First-principles data

Ti-doped t-Hf0.5Zr0.5O2 (P42/nmc, 12.5% Ti on cation sites), clamped to the polar phase's (111) plane at 0% biaxial strain, in its own lowest orientation, one quasi-random Hf14Zr14Ti4O64 cell / r2SCAN+rVV10 (remark: not checked against measurements; the tetragonal cell is distorted, and is tetragonal only on average) / average high-frequency dielectric constant ε_∞: 5.05
polar orthorhombic (Pca21) HfO2 with Gd on 6.25% of the cation sites and Ta on 6.25% of the cation sites, stress-free, one quasi-random Hf28Gd2Ta2O64 cell / DFT (PBEsol) (remark: not checked against measurements) / average high-frequency dielectric constant ε_∞: 5.18
t-HfO2 (space group P42/nmc) with 6.25% Al on cation sites, 1.56% compensating V_O and 3.12% uncompensated V_O, each per O site, stress-free, one quasi-random Hf30Al2O61 cell / DFT (r2SCAN) (remark: not checked against measurements; the tetragonal cell is distorted, and is tetragonal only on average) / average high-frequency dielectric constant ε_∞: 4.90
Hf0.75Zr0.25O2:Sr (6.25 cat%) in the monoclinic P21/c phase with compensating V_O on 3.12% of sites, stress-free, one quasi-random Hf23Zr7Sr2O62 cell / DFT (PBEsol) (remark: not checked against measurements) / average high-frequency dielectric constant ε_∞: 4.92
t-phase HfO2 (space group P42/nmc) with 12.5 cation% Ga and 12.5 cation% Nb, stress-free, one quasi-random Hf24Ga4Nb4O64 cell / DFT-LDA (remark: not checked against measurements; the tetragonal cell is distorted, and is tetragonal only on average; the cell is held, and may deform if free) / average high-frequency dielectric constant ε_∞: 5.33
polar orthorhombic (Pca21) ZrO2 with Sc on 3.12% of the cation sites and Ta on 3.12% of the cation sites, stress-free, one quasi-random Zr30ScTaO64 cell / r2SCAN+rVV10 (remark: not checked against measurements) / average high-frequency dielectric constant ε_∞: 5.07
charge-compensated Ca-doped tetragonal HfO2 (P42/nmc) with Ca on 6.25% of cation sites and vacancies on 3.12% of O sites, stress-free, one quasi-random Hf30Ca2O62 cell / r2SCAN+rVV10 (remark: not checked against measurements; the tetragonal cell is distorted, and is tetragonal only on average) / average high-frequency dielectric constant ε_∞: 4.63
charge-compensated La-doped tetragonal HfO2 (P42/nmc) with La on 6.25% of cation sites and vacancies on 1.56% of O sites, clamped to the polar phase's (001) plane at -2% biaxial strain, in its own lowest orientation, one quasi-random Hf30La2O63 cell / DFT-LDA (remark: not checked against measurements; the tetragonal cell is distorted, and is tetragonal only on average) / average high-frequency dielectric constant ε_∞: 5.14
Hf0.5Zr0.5O2 (polar orthorhombic, Pca2_1) co-doped with La on 6.25% and Si on 3.12% of cation sites, with charge-compensating vacancies on 1.56% of the O sublattice, stress-free, one quasi-random Zr15Hf14La2SiO63 cell / DFT-LDA (remark: not checked against measurements) / average high-frequency dielectric constant ε_∞: 5.21
charge-compensated Ba-doped tetragonal ZrO2 (P42/nmc) with Ba on 3.12% of cation sites and vacancies on 1.56% of O sites, clamped to the polar phase's (001) plane at -3% biaxial strain, in its own lowest orientation, one quasi-random Zr31BaO63 cell / DFT-LDA (remark: not checked against measurements) / average high-frequency dielectric constant ε_∞: 5.54
tetragonal (P42/nmc) HfO2 with Dy on 6.25% of the cation sites and compensating vacancies on 1.56% of the O sites, stress-free, one quasi-random Hf30Dy2O63 cell / DFT (PBEsol) (remark: not checked against measurements) / average high-frequency dielectric constant ε_∞: 5.13
tetragonal (P42/nmc) ZrO2 with Si on 6.25% of the cation sites, clamped to the polar phase's (111) plane at -3% biaxial strain, in its own lowest orientation, one quasi-random Zr30Si2O64 cell / DFT (PBEsol) (remark: not checked against measurements; the tetragonal cell is distorted, and is tetragonal only on average) / average high-frequency dielectric constant ε_∞: 5.38
polar orthorhombic (Pca21) HfO2 with Gd on 12.5% of the cation sites, Si on 6.25% of the cation sites and compensating vacancies on 3.12% of the O sites, stress-free, one quasi-random Hf26Gd4Si2O62 cell / DFT (r2SCAN) (remark: not checked against measurements; the polar phase is strongly distorted) / average high-frequency dielectric constant ε_∞: 4.43
tetragonal (P42/nmc) Hf0.5Zr0.5O2 with uncompensated vacancies on 4.69% of the O sites, stress-free, one quasi-random Hf16Zr16O61 cell / DFT (PBEsol) (remark: not checked against measurements) / average high-frequency dielectric constant ε_∞: 6.23
Ce-doped t-ZrO2 (P42/nmc, 6.25% Ce on cation sites), stress-free, one quasi-random Zr30Ce2O64 cell / r2SCAN+rVV10 (remark: not checked against measurements) / average high-frequency dielectric constant ε_∞: 5.23
ZrO2 with the monoclinic P21/c structure and dual cation substitution by Ga (6.25%) and Nb (6.25%), stress-free, one quasi-random Zr28Ga2Nb2O64 cell / hybrid DFT (HSE06) (remark: not checked against measurements) / average high-frequency dielectric constant ε_∞: 4.56